Computed values

Q: What does r2SCAN meta-GGA give for TbNiIn (P-62m, No. 189)?
A: The rms atomic displacement of terbium per Cartesian direction at 0 K is 0.036 angstrom, the rms atomic displacement of nickel per Cartesian direction at 0 K is 0.048 angstrom and the rms atomic displacement of indium per Cartesian direction at 0 K is 0.038 angstrom.

Task: estimate the r2SCAN meta-GGA result for Li5TaO5 (C2/m).
Answer: rms atomic displacement of lithium per Cartesian direction at 0 K 0.082 angstrom, rms atomic displacement of tantalum per Cartesian direction at 0 K 0.028 angstrom and rms atomic displacement of oxygen per Cartesian direction at 0 K 0.057 angstrom

Task: estimate the r2SCAN meta-GGA result for Li₃FeN₂ (Ibam, No. 72).
Answer: rms atomic displacement of lithium per Cartesian direction at 0 K 0.081 angstrom, rms atomic displacement of iron per Cartesian direction at 0 K 0.038 angstrom and rms atomic displacement of nitrogen per Cartesian direction at 0 K 0.055 angstrom

Q: What does r2SCAN meta-GGA give for VAu₂ (Immm, No. 71)?
A: The rms atomic displacement of vanadium per Cartesian direction at 0 K is 0.043 angstrom and the rms atomic displacement of gold per Cartesian direction at 0 K is 0.032 angstrom.

Task: estimate the r2SCAN+rVV10 result for Ba₅OSe₄ (I4, No. 79).
Answer: rms atomic displacement of barium per Cartesian direction at 0 K 0.043 angstrom, rms atomic displacement of oxygen per Cartesian direction at 0 K 0.087 angstrom and rms atomic displacement of selenium per Cartesian direction at 0 K 0.046 angstrom

Q: What does r2SCAN+rVV10 give for BaYCuTe2Se (Cmcm)?
A: The rms atomic displacement of barium per Cartesian direction at 0 K is 0.041 angstrom, the rms atomic displacement of yttrium per Cartesian direction at 0 K is 0.041 angstrom, the rms atomic displacement of copper per Cartesian direction at 0 K is 0.056 angstrom, the rms atomic displacement of tellurium per Cartesian direction at 0 K is 0.039 angstrom and the rms atomic displacement of selenium per Cartesian direction at 0 K is 0.042 angstrom.

Task: estimate the r2SCAN meta-GGA result for Mg2FeH6 (Fm-3m).
Answer: rms atomic displacement of magnesium per Cartesian direction at 0 K 0.058 angstrom, rms atomic displacement of iron per Cartesian direction at 0 K 0.038 angstrom and rms atomic displacement of hydrogen per Cartesian direction at 0 K 0.142 angstrom

Q: What does r2SCAN meta-GGA give for Ta₅AuS (F-43m, No. 216)?
A: The rms atomic displacement of tantalum per Cartesian direction at 0 K is 0.028 angstrom, the rms atomic displacement of gold per Cartesian direction at 0 K is 0.029 angstrom and the rms atomic displacement of sulfur per Cartesian direction at 0 K is 0.046 angstrom.